Calculated properties

r²SCAN+rVV10 gives a gain peak (mostly the antisymmetric deformation of CH3 bonded to three Mo) in the infrared difference spectrum (after less before, reacting groups only, field normal to the surface, 20 cm-1 line width) of the step GaMe3 → GaMe2* + Me* on clean Mo(110) surface (1.1 nm² surface cell) (remark: such values missed their lab check in r2SCAN+rVV10; the product may have lower forms) a harmonic vibrational frequency of 1291 cm⁻¹. PBEsol predicts that the band of the bend of OH bonded to Si (mixed with the Si-O stretch of OH bonded to Si; motion of the slab's own bonds; one mode per cell) at the reacting site before the step O-SiMe3* + ZrCp(NMe2)3 → O-Zr(C5H5)(NMe2)2* + SiMe3(NMe2) (earlier: SiMe3(NMe2) binds at O-H and loses NMe2 as HNMe2) on α-cristobalite SiO2(101) with 4.9 single silanols per nm² (1.6 nm² cell) (remark: such values missed their lab check in r2SCAN+rVV10) has a harmonic vibrational frequency of 988 cm⁻¹. rev-vdW-DF2 predicts that the band of the antisymmetric deformation of CH3 bonded to N (mixed with the umbrella of CH3 bonded to N; the lower in wavenumber of 2 such; 2 modes per cell) at the reacting site after the step SiMe3(NMe2) → SiMe3* + NMe2* on GaN(101̄0), clean surface (1.0 nm² surface cell) (remark: the product may have lower forms) has an ω_harm (intensity-weighted mean) of 1389 cm⁻¹. r²SCAN+rVV10 gives a gain peak (mostly the antisymmetric deformation of CH3 bonded to Si; the lower in wavenumber of 2 such) in the infrared difference spectrum (after less before, reacting groups only, field normal to the surface, 20 cm-1 line width) of the step S-H* + SiMe3(NMe2) → S-SiMe3* + HNMe2 on ZB ZnS(110) at a coverage of 1 H₂S per top-layer Zn (2/3 as H₂S*, 1/3 as SH* + H*) (1.2 nm² surface cell) (remark: the product may have lower forms) a harmonic vibrational frequency of 1431 cm⁻¹. r²SCAN+rVV10 predicts that a gain peak (mostly the symmetric C-H stretch of CH3 bonded to O; the lower in wavenumber of 2 such) in the infrared difference spectrum (after less before, reacting groups only, field normal to the surface, 20 cm-1 line width) of the step Si-H* + SiPh(OMe)3 → Si-SiPh(OMe)2* + MeOH on Si(100)-(2×1) with the dangling bond of each dimer atom saturated by H (1.2 nm² surface cell) (remark: the product may have lower forms) has a harmonic vibrational frequency of 2966 cm⁻¹. rev-vdW-DF2 gives the band of the antisymmetric N-C stretch of CH3 bonded to N (one mode per cell) at the reacting site after the step O-H* + SiMe2(NMe2)2 → O-SiMe2(NMe2)* + HNMe2 on hydroxylated monoclinic HfO2(-111), with 2.3 terminal OH and 2.3 bridging OH per nm² (1.3 nm² cell) (remark: such values missed their lab check in r2SCAN+rVV10; the product may have lower forms) a harmonic vibrational frequency of 1008 cm⁻¹. PBEsol gives the band of the symmetric N-C stretch of CH3 bonded to N (5 modes per cell) at the reacting site after the step Ta(NMe2)5 → Ta(NMe2)4* + NMe2* on clean Ru(0001) surface (1.0 nm² surface cell) (remark: such values missed their lab check in r2SCAN+rVV10; another conformer than in r2SCAN+rVV10; the product may have lower forms) an ω_harm (intensity-weighted mean) of 965 cm⁻¹. PBEsol predicts that the band of the scissor of BH2 bonded to two Ge (one mode per cell) at the reacting site after the step B2H6(g) → BH3* + BH3(g) (at two bonded surface atoms (bare Ge and bare Ge)) on Ge(110) covered with hydrogen except at the reacting site (1.4 nm² surface cell) (remark: the product may have lower forms) has a harmonic vibrational frequency of 1005 cm⁻¹. PBEsol gives the band of the symmetric Mo-F stretch of F bonded to Ir and Mo (mixed with the skeletal bend at Mo bonded to five F and Ir; the higher in wavenumber of 2 such; one mode per cell) at the reacting site after the step MoF6 → MoF5* + F* on clean Ir(111) surface (1.0 nm² surface cell) (remark: such values missed their lab check in r2SCAN+rVV10; the product may have lower forms) a harmonic vibrational frequency of 351 cm⁻¹. rev-vdW-DF2 gives the band of the antisymmetric C-H stretch of CH2 bonded to two C (one mode per cell) at the reacting site after the step Ru(chd)(CO)3 → Ru(chd)(CO)2* + CO (chd = 1,3-cyclohexadiene) on β-Si3N4(0001) with 6.0 NH2 and 6.0 NH per nm² (1.5 nm² cell) (remark: such values missed their lab check in r2SCAN+rVV10; the product may have lower forms) a harmonic vibrational frequency of 2924 cm⁻¹. PBEsol gives the tantalum-hydrogen pair (Ta_W–Hᵢ) in tungstenite (WS₂) [P6₃/mmc] (2H polytype, at the measured lattice, charge 0, C2v symmetry, local vibrational mode: the 2nd highest of 4) a harmonic frequency of 1592 cm⁻¹.